## Ta4NiIr7 in #12
PBEsol results
density of states within about 0.4 eV of the Fermi level: 0.582 states/eV per atom

## Y3Au2In in #123
SOGGA results
density of states within about 0.4 eV of the Fermi level: 0.697 states/eV per atom

## RuAl in #123
r2SCAN+SOC results
density of states within about 0.4 eV of the Fermi level: 0.731 states/eV per atom

## TaAu4 in #139
LDA results
density of states within about 0.4 eV of the Fermi level: 0.445 states/eV per atom

## Lu3AlO in #221
HSE06 results
density of states within about 0.4 eV of the Fermi level: 0.589 states/eV per atom
highest zone-centre vibration of the computed cell: 412.7 cm⁻¹

## ordered PdTe1.75Se0.25 in #156
r2SCAN results
density of states within about 0.4 eV of the Fermi level: 0.449 states/eV per atom
highest zone-centre vibration of the computed cell: 184.6 cm⁻¹
energy of mixing from PdTe2 and PdSe2 in the P-3m1 structure: 3.568 meV/atom

## Sc2Mg in Cmcm
HSE06 results
density of states within about 0.4 eV of the Fermi level: 0.958 states/eV per atom

## IrRhPt10 in #139
PBEsol results
density of states within about 0.4 eV of the Fermi level: 1.462 states/eV per atom

## CrAuSe4 in #10
LDA results
density of states within about 0.4 eV of the Fermi level: 0.270 states/eV per atom
largest spin moment on one atom: 2.624 μB

## ZrNb4VN6 in #146
r2SCAN results
density of states within about 0.4 eV of the Fermi level: 0.309 states/eV per atom

## CsCl-type CaPd in #221
HSE12 results
density of states within about 0.4 eV of the Fermi level: 0.241 states/eV per atom

## Sr3MgO in #221
LAK results
density of states within about 0.4 eV of the Fermi level: 0.607 states/eV per atom

## Ta2RuAlN2 in #129
HSE03 results
density of states within about 0.4 eV of the Fermi level: 0.298 states/eV per atom

## Cr3WSb8 in #89, -2.4% biaxial strain parallel to (110)
HSE06 results
density of states within about 0.4 eV of the Fermi level: 0.404 states/eV per atom
spin polarisation near the Fermi level: 21.10 %
largest spin moment on one atom: 4.078 μB
energy relative to the unstrained cell: 12.65 meV/atom
mean in-plane stress, positive in tension: -3.979 GPa

## ZnPtNi2N in #123
PBEsol results
density of states within about 0.4 eV of the Fermi level: 0.704 states/eV per atom
shear modulus (Hill average): 65.32 GPa
Young's modulus (Hill average): 177.8 GPa
elastic constant C11: 383.6 GPa
elastic constant C12: 190.0 GPa
elastic constant C13: 157.1 GPa

## CuAl in #221
HSE06 results
density of states within about 0.4 eV of the Fermi level: 0.282 states/eV per atom
highest zone-centre vibration of the computed cell: 308.4 cm⁻¹

## ordered RhAsTe0.75S0.25 in #8
PBEsol results
density of states within about 0.4 eV of the Fermi level: 0.163 states/eV per atom
shear modulus (Hill average): 68.29 GPa
Young's modulus (Hill average): 175.2 GPa
Poisson's ratio (Hill average): 0.283
longitudinal speed of sound in a polycrystal: 5.276 km/s
transverse speed of sound in a polycrystal: 2.904 km/s

## Ti2CN in #164
HSE06 results
density of states within about 0.4 eV of the Fermi level: 0.216 states/eV per atom

## ordered Pd2In0.5Ga0.5Al2 in #12
r2SCAN+rVV10 results
density of states within about 0.4 eV of the Fermi level: 0.237 states/eV per atom
energy of mixing from Pd2GaAl2 and Pd2InAl2 in the P-3m1 structure: 4.334 meV/atom

## ordered Cd0.5Hg0.5O in #123
LDA results
density of states within about 0.4 eV of the Fermi level: 0.180 states/eV per atom
highest zone-centre vibration of the computed cell: 391.4 cm⁻¹
energy of mixing from CdO and HgO in the Fm-3m structure: 0.535 meV/atom

## Co4Ir2Ni3 in #12
r2SCAN results
density of states within about 0.4 eV of the Fermi level: 0.962 states/eV per atom
spin polarisation near the Fermi level: -57.76 %
highest zone-centre vibration of the computed cell: 265.2 cm⁻¹
largest spin moment on one atom: 1.994 μB
energy of mixing from Ir2Ni and Co2Ni in the P-3m1 structure: 9.710 meV/atom

## CuO in #156
vdW-DF-cx results
density of states within about 0.4 eV of the Fermi level: 1.110 states/eV per atom

## PrMn2Si2 in #139
HSE06 results
density of states within about 0.4 eV of the Fermi level: 0.428 states/eV per atom
spin polarisation near the Fermi level: -23.86 %
largest spin moment on one atom: 3.423 μB

## ordered TaZr0.5Ti0.5Si in #12
PBEsol results
density of states within about 0.4 eV of the Fermi level: 0.617 states/eV per atom
highest zone-centre vibration of the computed cell: 413.9 cm⁻¹
energy of mixing from TaTiSi and TaZrSi in the I4/mmm structure: 1.013 meV/atom

## Y6InBiO2 in #225
SCAN results
density of states within about 0.4 eV of the Fermi level: 0.829 states/eV per atom

## HfPdAuIn in #44
r2SCAN+SOC results
density of states within about 0.4 eV of the Fermi level: 0.396 states/eV per atom

## Nb3MoS8 in #160, +3% biaxial strain parallel to (0001)
HSE06+D3(BJ) results
density of states within about 0.4 eV of the Fermi level: 0.467 states/eV per atom
energy relative to the unstrained cell: 27.06 meV/atom
mean in-plane stress, positive in tension: 7.733 GPa

## ordered Ba0.5Sr0.5Fe2PAs in #38
r2SCAN-L results
density of states within about 0.4 eV of the Fermi level: 0.723 states/eV per atom
energy of mixing from SrFe2PAs and BaFe2PAs in the I4mm structure: 9.385 meV/atom

## Mg4NbS5 in #87
AM05 results
density of states within about 0.4 eV of the Fermi level: 0.467 states/eV per atom

## ZrTa3Si4Te4 in I4mm, +2.4% biaxial strain in the (001) plane
HSE06+D3(BJ) results
density of states within about 0.4 eV of the Fermi level: 0.319 states/eV per atom
energy relative to the unstrained cell: 15.73 meV/atom
mean in-plane stress, positive in tension: 5.066 GPa

## Y6Ag3AuIn2 in #107
r2SCAN results
density of states within about 0.4 eV of the Fermi level: 0.663 states/eV per atom
highest zone-centre vibration of the computed cell: 173.3 cm⁻¹
energy of mixing from Y3Ag2In and Y3Au2In in the P4/mmm structure: -2.538 meV/atom

## NbTaCN in #157
SOGGA results
density of states within about 0.4 eV of the Fermi level: 0.381 states/eV per atom